Simulation summary

DFT-PBEsol run on TaNbCN (space group I-4m2) (remark: doubtful: the cell and its end members may not have kept one structure) finished: energy of mixing from Nb2CN and Ta2CN in the P4/mmm structure = -7.071 meV/atom
SevenNet-0 (machine-learned potential) run on Ga3PAsSb (space group P3m1), Sn substituting for Sb, 1 in 4 finished: substitution energy = 0.4 eV
RPBE run on cuprite (copper(I) oxide), (111) face, t_film = 9.8 Å finished: electron affinity = 4.0 eV; vs measured: Cu2O (Pn-3m): electron affinity = 3.1 eV (approximate value)
rev-vdW-DF2 run on GeSb2S4, neutral S_Sb (site 2 of 2) in a sheet, 28-atom cell, chemical potentials of the pure elements finished: formation energy = 0.9 eV
PBE+rVV10L run on Zr3Al, (111)-oriented slab, about 8 Å thick, with magnesium in place of the outermost aluminum finished: calculated band gap = 0.0 eV
SevenNet-l3i5 (machine-learned potential) run on Ti4Al2CN (space group P-3m1), (10-10) surface, 7.8 Å film finished: surface energy = 2.0 J/m2
DFT-r2SCAN run on Zr2O2STe (space group P21) (remark: doubtful: it includes the strain energy of another functional's geometry) finished: formation energy = -2.5 eV/atom
SevenNet-0 (machine-learned potential) run on Al2NP (space group R-3m, #166) finished: lowest optical phonon at the zone centre (negative if imaginary) = 108.0 cm⁻¹
DFT-PBEsol run on RhCo (space group R-3m), (10-10) surface, 6.1 Å film finished: net magnetic moment = 1.3 μB/atom
TPSS run on SnPb3Se4 (space group Pm-3m, #221) finished: volume = 29 Å³/atom
PET-OMat-S+D3(BJ) (machine-learned potential) run on Hf3S5Se (space group Cm, #8), ultrathin sheet, thickness 1 layer finished: cleavage energy = 0.4 J/m2
SCAN run on potassium phosphide (K3P) (space group P63/mmc, #194), neutral V_K (9-fold site), supercell of 24 atoms (remark: doubtful) finished: net spin moment of the cell = 1 μB
HSE06@PBE run on chalcopyrite cadmium silicon arsenide (space group I-42d, #122), (110) face, t_film = 6.3 Å finished: electron affinity = 4.5 eV; vs measured: CdSiAs2 (chalcopyrite, I-42d): electron affinity = 3.85 eV
PBE+D3 run on ordered Al0.25In0.25Ga0.5P0.75As0.25 (space group Pm, #6), neutral V_As, supercell of 32 atoms finished: calculated gap between filled and empty levels = 0.000 eV
DFT-r2SCAN run on TiWRuCu (space group P4mm, #99) finished: density of states within about 0.2 eV of the Fermi level = 0.613 states/eV per atom, mean Fermi velocity = 3.558 10⁵ m/s
DFT (LDA) run on Ga2Al2GeO8 (space group C2/m, #12), (001) face, t_film = 22.9 Å finished: ionization energy = 7.0 eV